- reaction CHCCCHCHO* + O* → CHCCCHCO* + OH* on the Ir(100) surface: rev-vdW-DF2 TS C···H distance (bond cleavage) 1.41 Å, H···O distance in the TS geometry (bond making) 1.21 Å, transition-state imaginary-mode wavenumber with immobile slab atoms, sign dropped 1398 1/cm, q<sub>Bader</sub>(ads) at the TS -1.39 e, zero-point energy correction to the forward activation energy -0.15 eV
- reaction Rh(MeCp)(chd)* → Rh(cyclo[CH2CHCHCHCHCH])(MeCp)* + H* on Rh(211) precovered with 7.9 O per nm², 1.78 nm² cell, chd: 1,3-cyclohexadiene: rev-vdW-DF2 (remark: the surface itself rearranges; the layer rearranges into a higher form than its reference, and a lower one may exist) TS C···H distance (bond cleavage) 1.56 Å, transition-state imaginary-mode wavenumber with immobile slab atoms, sign dropped 833 1/cm, q<sub>Bader</sub>(ads) at the TS 0.21 e, zero-point energy correction to the forward activation energy -0.10 eV